Simulation summary

We ran HSE06 on Na2TiO3 (space group C2/c) and found that its computed min. direct gap is 5.38 eV.